First-principles data

The (110) surface of Sc2IrCo (space group Fm-3m) (8.9 Å film) was studied in r2SCAN, where its surface energy equals 1.96 J m-2.
CoPbO6At (11-20) (space group P312) (thickness t = 5.2 Å) was studied in r2SCAN, where its surface energy equals 0.59 J m-2.
Within PBEsol, CdS (010) (space group Pmmn) (thickness t = 12.7 Å) is found to have a surface energy of 0.28 J m-2.
The (010) surface of VCr3 (space group Cmcm) (8.0 Å film) was studied in LDA (remark: doubtful: it includes the strain energy of another functional's geometry), where its surface energy equals 3.65 J m-2.
Within r2SCAN, Cs2TeI4 (101) (space group I4/mmm) (thickness t = 12.9 Å) is found to have a surface energy of 0.07 J m-2.
In2AlN3 (10-10) (space group P-3m1) (thickness t = 8.2 Å) was studied in PET-OMat-S (machine-learned potential), where its surface energy equals 1.58 J m-2.
Z-phase NbCrN (110) (thickness t = 8.5 Å) was studied in HSE06 (remark: doubtful: it includes the strain energy of another functional's geometry), where its surface energy equals 2.28 J m-2.
TaGe (001) (space group P2_13) (thickness t = 12.7 Å) was studied in PBEsol, where its surface energy equals 2.14 J m-2.
LaNiCu2 (001) (space group P-1) (thickness t = 12.0 Å) was studied in HSE06 (remark: doubtful: it includes the strain energy of another functional's geometry), where its surface energy equals 1.15 J m-2.
Ca3Zn (010) (space group Pnma) (thickness t = 9.9 Å) was studied in HSE06 (remark: doubtful: it includes the strain energy of another functional's geometry), where its surface energy equals 0.54 J m-2.
WPtNi (110) (space group I4mm) (thickness t = 3.8 Å) was studied in PET-OMat-S (machine-learned potential), where its surface energy equals 2.39 J m-2.
Within PBEsol, TiCu2Al (10-10) (space group P6_3/mmc) (thickness t = 7.1 Å) is found to have a surface energy of 2.44 J m-2.
Within rev-vdW-DF2, RhPt (110) (space group I4_1/amd) (thickness t = 9.5 Å) (remark: doubtful: it includes the strain energy of another functional's geometry) is found to have a surface energy of 2.59 J m-2.
VO2 (100) (space group I4/m) (thickness t = 5.0 Å) was studied in HSE03 (remark: doubtful: it includes the strain energy of another functional's geometry), where its surface energy equals 0.51 J m-2.
Within PBEsol, the (110) surface of B2 PtAl (space group Pm-3m) (10.8 Å film) is found to have a surface energy of 1.18 J m-2.
Au2Sb (0001) (space group P6_3/mmc) (thickness t = 12.8 Å) was studied in HSE06 (remark: doubtful: it includes the strain energy of another functional's geometry), where its surface energy equals 1.05 J m-2.
Hf2Ga2Al (100) (space group Fdd2) (thickness t = 7.0 Å) was studied in PET-OMAD-S (machine-learned potential), where its surface energy equals 1.72 J m-2.
MgLaAgIn (110) (space group F-43m) (thickness t = 7.7 Å) was studied in PBEsol, where its surface energy equals 0.89 J m-2.
The (110) surface of Co4Cu (space group I4/m) (11.7 Å film) was studied in PBEsol, where its surface energy equals 3.03 J m-2.
The (110) surface of BaSr3Zn2 (space group C2/m) (12.8 Å film) was studied in PBEsol, where its surface energy equals 0.55 J m-2.
Within HSE06, the (001) surface of TiPdP (space group Pnma) (7.3 Å film) (remark: doubtful: it includes the strain energy of another functional's geometry) is found to have a surface energy of 1.76 J m-2.
Within r2SCAN, La3RuIn (10-10) (space group P6_3/mmc) (thickness t = 13.0 Å) is found to have a surface energy of 0.65 J m-2.
HfPdSb (010) (space group Pnma) (thickness t = 4.4 Å) was studied in BLYP (remark: doubtful: it includes the strain energy of another functional's geometry), where its surface energy equals 0.28 J m-2.
Within LDA, BeCdSe2 (100) (space group Pmn2_1) (thickness t = 11.7 Å) (remark: doubtful: it includes the strain energy of another functional's geometry) is found to have a surface energy of 0.44 J m-2.